| compound | symmetry | case | theory | remark | result | experiment |
|---|---|---|---|---|---|---|
| WMoN | P4/nmm | - | GGA-PBEsol | - | ΔHf -0.25 eV per atom | - |
| SrCd4Se2S3 | Immm | - | GW (G₀W₀@HSE06) | - | theoretical smallest valence-to-conduction band gap at the same k-point 1.667 eV | - |
| In4N2PAs | I-4 | -1.5% biaxial strain in the (001) plane | PET-OMAD-S (machine-learned potential) | without LO-TO splitting | highest optical phonon frequency at Γ 515 cm-1 | - |
| α-zinc pyrovanadate | C2/c | (001) in-plane biaxial strain of +3% | r2SCAN0 | - | theoretical smallest valence-to-conduction band gap at the same k-point 5.280 eV | - |
| α-calcium fluoride | - | - | HSE | - | theoretical smallest valence-to-conduction band gap at the same k-point 9.719 eV | smallest direct gap = 11.7 eV (fluorite, single crystal, Γ15-Γ1 interband transition, above exciton peak, reflection spectra) |
| V2In | I4/mmm | +3% strain along the [001] axis, no transverse cell relaxation | GGA-PBEsol | doubtful: two programs disagree under PBEsol | ρλ along the c-axis 55.96 10⁻¹⁶ Ω m² | - |
| CaBi2O6 | P-31m | +0.5% biaxial strain in the (0001) plane | MACE-MPA-0 (machine-learned potential) | without LO-TO splitting | highest optical phonon frequency at Γ 564 cm-1 | - |
| Cu3VSe3Te | R3m | cell parameters taken from Cu3VS3Te | HSE | without LO-TO splitting | highest optical phonon frequency at Γ 363 cm-1 | - |
| MgHfNiZn | F-43m | cell parameters taken from MgHfPtZn | LDA | - | density of states within about 0.2 eV of the Fermi energy 0.574 states/eV per atom; mean Fermi velocity ⟨vF⟩ 4.027 10⁵ m/s; maximum spin magnetic moment on a single atom 0.000 Bohr magnetons | - |
| TlMgInCl6 | P312 | - | HSE | - | lowest Γ-point phonon frequency excluding acoustic modes (imaginary reported as negative) 35.77 cm-1 | - |
| Sr4GeTeI2 | P2/m | +3% strain along the [100] axis, no transverse cell relaxation | GGA-PBEsol | - | lowest Γ-point phonon frequency excluding acoustic modes (imaginary reported as negative) 23.42 cm-1 | - |
| WPt2Cu | P4/mmm | +0.75% biaxial strain in the (100) plane | HSE | - | volume 14.5 Å³ per atom | - |
| Mg4TeS3 | Cm | - | SCAN+rVV10 | - | ΔHf -1.47 eV per atom | - |
| CuGa2AsS2 | I-4m2 | under uniaxial strain of +2% in the [100] direction | r²SCAN | - | theoretical smallest valence-to-conduction band gap at the same k-point 0.273 eV | - |
| TiAuAg2 | I4/mmm | - | HSE | doubtful: it relaxed to a cell whose proportions differ from the given one's by over 8% | total magnetic moment per atom 0.44 μ_B/atom | - |
| Gd3RbTl2S6 | C2/m | - | TASK | - | theoretical bandgap energy 2.59 eV | - |
| CaAsPN4 | Cc | - | r2SCAN50+SOC | - | theoretical smallest valence-to-conduction band gap at the same k-point 7.910 eV | - |
| NbFe4 | I4/mmm | - | r²SCAN | - | density of states within about 0.2 eV of the Fermi energy 0.706 states/eV per atom; spin polarization ratio near the Fermi energy -31.45 %; maximum spin magnetic moment on a single atom 2.837 Bohr magnetons | - |
| Pb3Hg2Se3Te2 | Cm | cell parameters taken from Cd3Hg2Se3Te2 | LDA | - | theoretical bandgap energy 0.70 eV | - |
| ScInSb2Te6 | R3m | - | BEEF-vdW | - | ΔHf -0.40 eV per atom | - |
| CdY4Zn2Al | R-3m | - | SG4 | - | ΔHf -0.37 eV per atom | - |
| ZrNiGe | P4/nmm | - | WC | - | theoretical bandgap energy 0.00 eV | - |
| Ga5N4Sb | Cm | - | HSE | - | theoretical bandgap energy 0.00 eV | - |
| HfTaPt4 | Pmmm | - | r²SCAN | - | lowest Γ-point phonon frequency excluding acoustic modes (imaginary reported as negative) 72.24 cm-1 | - |